Calculated properties

[r2SCAN+rVV10] CaAg2F6 in P-1: mean Bader charge (Ag) = 1.28 e, mean Bader charge (Ca) = 1.70 e, mean Bader charge (F) = -0.71 e
[r2SCAN+rVV10] monoclinic KCe3S6 in P21/m: mean Bader charge (K) = 0.83 e, mean Bader charge (Ce) = 1.96 e, mean Bader charge (S) = -1.12 e
[r²SCAN] orthorhombic Sr2Pd5Si4 in Cmce: mean Bader charge (Sr) = 1.43 e, mean Bader charge (Pd) = -0.80 e, mean Bader charge (Si) = 0.28 e
[r²SCAN] rhombohedral Sr2Ag6Al3 in R-3c: mean Bader charge (Sr) = 1.41 e, mean Bader charge (Ag) = -0.92 e, mean Bader charge (Al) = 0.89 e
[r2SCAN+rVV10] triclinic CsLaCd2Cl8 in P-1: mean Bader charge (Cs) = 0.89 e, mean Bader charge (La) = 2.14 e, mean Bader charge (Cd) = 1.22 e, mean Bader charge (Cl) = -0.68 e
[r²SCAN] monoclinic K3OsBr2F6 in C2/m: mean Bader charge (K) = 0.88 e, mean Bader charge (Os) = 2.76 e, mean Bader charge (Br) = -0.82 e, mean Bader charge (F) = -0.62 e
[r²SCAN] orthorhombic Al2GeO4 in Ama2: mean Bader charge (Al) = 2.57 e, mean Bader charge (Ge) = 1.35 e, mean Bader charge (O) = -1.62 e
[r²SCAN] BaAcTcN4 in P21/m: mean Bader charge (Ba) = 1.53 e, mean Bader charge (Ac) = 2.11 e, mean Bader charge (Tc) = 1.87 e, mean Bader charge (N) = -1.38 e